orthorhombic Si₈C₇Ge [Pmm2] | DFT-r2SCAN | density of states within about 0.4 eV of the Fermi level 0.063 states/eV per atom
AlZr₃C₂ MAX phase, tantalum atom occupying a zirconium lattice site (3-fold site), 1 in 24 | DFT-r2SCAN | density of states within about 0.4 eV of the Fermi level 0.263 states/eV per atom
A15 niobium-germanium, scandium atom occupying a germanium lattice site, 25% Sc | HSEsol | density of states within about 0.4 eV of the Fermi level 0.640 states/eV per atom
monoclinic Ni₃Co₅Si₄ [Pm] | DFT-PBEsol | density of states within about 0.4 eV of the Fermi level 0.831 states/eV per atom
Sr2Pd6BSi [C2/m], neutral O interstitial, 30-atom cell | DFT-PBEsol | density of states within about 0.4 eV of the Fermi level 0.363 states/eV per atom
tetragonal Sn₄AgMg₅ [P4/mmm] | DFT-PBEsol (remark: doubtful) | density of states within about 0.4 eV of the Fermi level 0.443 states/eV per atom
tetragonal Al₂AuBaGe [I4mm], silicon atom occupying a germanium lattice site, 1 in 5 | r²SCAN+SOC | density of states within about 0.4 eV of the Fermi level 0.300 states/eV per atom
hexagonal GaZr₄N₃ [P6₃/mmc], neutral gallium vacancy, 48-atom cell | DFT-r2SCAN | density of states within about 0.4 eV of the Fermi level 0.319 states/eV per atom
orthorhombic In₃Ti₅ [Cmmm] | DFT (LDA) | density of states within about 0.4 eV of the Fermi level 1.254 states/eV per atom
tetragonal NiIr₃La₂P₄ [P4̄m2], neutral lanthanum vacancy, 40-atom cell | r²SCAN-L | density of states within about 0.4 eV of the Fermi level 0.531 states/eV per atom
tetragonal Zn₂Rh₅Ti [I4/mmm] | HSE12s | density of states within about 0.4 eV of the Fermi level 0.385 states/eV per atom
triclinic Mo₂NbTa₂S₁₀ [P1], iodine atom occupying a sulfur lattice site (site 5 of 10), 1 in 20 | r²SCAN+rVV10+SOC | density of states within about 0.4 eV of the Fermi level 0.354 states/eV per atom
trigonal ordered In₁.₅Al₂.₅N₃P [P3m1], zinc atom occupying an aluminum lattice site (site 2 of 5), 1 in 15 | mBEEF | density of states within about 0.4 eV of the Fermi level 0.067 states/eV per atom
Sr2YRh4Sb3 [P-4m2] | DFT-HSE06 | density of states within about 0.4 eV of the Fermi level 0.474 states/eV per atom
monoclinic ordered In₂.₅Ga₀.₅N₂Sb [Cm], arsenic atom occupying a nitrogen lattice site (site 3 of 4), 8.33% As | DFT (LDA) | density of states within about 0.4 eV of the Fermi level 0.173 states/eV per atom
hexagonal Bi₂GaBa₆ [P6̄2m] | DFT-r2SCAN | density of states within about 0.4 eV of the Fermi level 1.006 states/eV per atom
L12 SnNi₃, zirconium atom occupying a nickel lattice site, 1 in 24 | DFT-HSE06 | density of states within about 0.4 eV of the Fermi level 0.376 states/eV per atom
trigonal In₃Pd₂ [P3̄m1], lead atom occupying an indium lattice site (6-fold site), 1 in 18 | MS-PBEl | density of states within about 0.4 eV of the Fermi level 0.284 states/eV per atom
orthorhombic AlCu₄Sr₂Ge₃ [C222], palladium atom occupying a copper lattice site (site 3 of 3), 1 in 12 | DFT-HSE06 | density of states within about 0.4 eV of the Fermi level 0.353 states/eV per atom
rhombohedral AgPd₃Ca₂ [R3̄m], neutral silver vacancy, 24-atom cell | vdW-DF2 | density of states within about 0.4 eV of the Fermi level 0.427 states/eV per atom
tetragonal Au₆CaGe₂ [P4/mmm], gallium atom occupying a gold lattice site (12-fold site), 1 in 24 | DFT-r2SCAN | density of states within about 0.4 eV of the Fermi level 0.296 states/eV per atom
monoclinic TaHf₂TiSe₈ [P2/m], bismuth atom occupying a hafnium lattice site (site 1 of 2), 1 in 4 | optB88-vdW | density of states within about 0.4 eV of the Fermi level 0.499 states/eV per atom
orthorhombic Ag₂BaSb₂ [Cmme], lanthanum atom occupying a barium lattice site, 1 in 6 | DFT-r2SCAN | density of states within about 0.4 eV of the Fermi level 0.260 states/eV per atom
orthorhombic Nb₂C (diniobium carbide) [Pnma], bismuth atom occupying a niobium lattice site (site 2 of 2), 1 in 16 | DFT-HSE06 | density of states within about 0.4 eV of the Fermi level 0.288 states/eV per atom
orthorhombic Cu₈Au₇V [Fmmm], close pair | DFT-r2SCAN | density of states within about 0.4 eV of the Fermi level 0.368 states/eV per atom
monoclinic ReMoS₃Te [Pm], neutral molybdenum interstitial, 24-atom cell | v2-sregTM | density of states within about 0.4 eV of the Fermi level 0.502 states/eV per atom
CoRuPt2Ni3 [Imm2] | r²SCAN+rVV10 | density of states within about 0.4 eV of the Fermi level 1.105 states/eV per atom | spin polarisation near the Fermi level -40.02 % | largest spin moment on one atom 2.152 μB
hexagonal W₃NbS₄Se₄ [P6̄m2], neutral sulfur vacancy (next to 3 W), 36-atom cell | DFT (LDA) | density of states within about 0.4 eV of the Fermi level 0.273 states/eV per atom
Zr3Ta4C7 [P-1] | DFT-PBEsol | density of states within about 0.4 eV of the Fermi level 0.271 states/eV per atom
L12 titanium trialuminide [Pm3̄m], iridium atom occupying a titanium lattice site, 25% Ir | WC | density of states within about 0.4 eV of the Fermi level 0.463 states/eV per atom
tetragonal Ti₂C (dititanium carbide) [I4₁/amd], ruthenium atom occupying a titanium lattice site, 1 in 16 | DFT-r2SCAN | density of states within about 0.4 eV of the Fermi level 0.647 states/eV per atom
B8 aluminum arsenide, selenium atom occupying an aluminum lattice site, 1 in 18 | HISS | density of states within about 0.4 eV of the Fermi level 0.134 states/eV per atom